Simulation summary

[PET-OMat-S (machine-learned potential)] Ba₂HfZrO₆ in P4/mmm, No. 123, +1.5% uniaxial strain parallel to [100]: total energy per atom referenced to zero strain = 2.435 meV per atom, uniaxial stress σ (positive in tension) = 3.434 GPa
[CHGNet 0.3.0 (machine-learned potential)] MgCdZn₂O₄ in P3m1, No. 156, under uniaxial strain of -3% in the [1-100] direction, other dimensions fixed: total energy per atom referenced to zero strain = 5.099 meV per atom, uniaxial stress σ (positive in tension) = -4.095 GPa
[r2SCAN] MgCdHg3ZnTe6 in P1, +1.2% uniaxial strain along [010]: total energy per atom referenced to zero strain = 0.587 meV per atom, uniaxial stress σ (positive in tension) = 0.495 GPa
[PBEsol] BaSrHf₂O₆ in P4/mmm, No. 123, biaxially strained by -2% in the (100) plane: total energy per atom referenced to zero strain = 15.61 meV per atom, ⟨σ_∥⟩ (tension positive) = -9.046 GPa
[MACE-MPA-0 (machine-learned potential)] VSi in Amm2, No. 38, +0.5% uniaxial strain parallel to [001] (remark: doubtful: it relaxed to a cell whose proportions differ from the given one's by over 8%): total energy per atom referenced to zero strain = 0.076 meV per atom, uniaxial stress σ (positive in tension) = 0.375 GPa
[r2SCAN] Hf2SnSiO8 in I-4m2, +2.4% uniaxial strain along [110]: total energy per atom referenced to zero strain = 2.964 meV per atom, uniaxial stress σ (positive in tension) = 3.382 GPa
[PET-MAD-S 1.6 (machine-learned potential)] cubic double perovskite strontium magnesium tungstate, +3.6% biaxial strain parallel to (001), zero out-of-plane strain: total energy per atom referenced to zero strain = 29.63 meV per atom, ⟨σ_∥⟩ (tension positive) = 9.675 GPa
[PET-MAD-S 1.6 (machine-learned potential)] G-phase Zr₆Co₇Al₁₆, +0.5% uniaxial strain parallel to [001]: total energy per atom referenced to zero strain = 0.181 meV per atom, uniaxial stress σ (positive in tension) = 0.755 GPa
[PBE] Cu₂InGaSe₄ in I-4, No. 82, biaxially strained by +1.5% in the (110) plane: total energy per atom referenced to zero strain = 3.283 meV per atom, ⟨σ_∥⟩ (tension positive) = 1.522 GPa
[MACE-MPA-0 (machine-learned potential)] gamma′-trinickel aluminide in Pm-3m, No. 221, +1.6% uniaxial strain parallel to [001]: total energy per atom referenced to zero strain = 0.847 meV per atom, uniaxial stress σ (positive in tension) = 1.601 GPa
[PBE+D3(BJ)] HfSnS₄ in P-3m1, No. 164, +2.4% biaxial strain parallel to (0001), zero out-of-plane strain: total energy per atom referenced to zero strain = 12.50 meV per atom, ⟨σ_∥⟩ (tension positive) = 3.580 GPa
[MACE-MPA-0 (machine-learned potential)] ordered Ga₀.₅Al₀.₅Sb in Cm, No. 8, +2.25% [100]/[010] shear strain: total energy per atom referenced to zero strain = 0.917 meV per atom, τ_shear = 0.544 GPa
[PET-OMAD-S (machine-learned potential)] Ge₅C₇ in Cm, No. 8, biaxially strained by -2.25% in the (010) plane: total energy per atom referenced to zero strain = 8.429 meV per atom, ⟨σ_∥⟩ (tension positive) = -5.158 GPa
[PET-OMAD-S (machine-learned potential)] NbO2, sheet, +1.6% uniaxial strain along a shortest lattice vector, other dimensions held: total energy per atom referenced to zero strain = 3.262 meV per atom, uniaxial stress (tension positive) = 2.630 N/m
[SevenNet-l3i5 (machine-learned potential)] alpha-lithium metaaluminate in R-3m, No. 166, +2.4% biaxial strain parallel to (0001), zero out-of-plane strain: total energy per atom referenced to zero strain = 13.11 meV per atom, ⟨σ_∥⟩ (tension positive) = 10.02 GPa
[GFN1-xTB (tight binding)] ordered Ga₀.₅Al₀.₅P in P-4m2, No. 115, +1.5% uniaxial strain parallel to [001]: total energy per atom referenced to zero strain = 1.074 meV per atom, uniaxial stress σ (positive in tension) = 1.061 GPa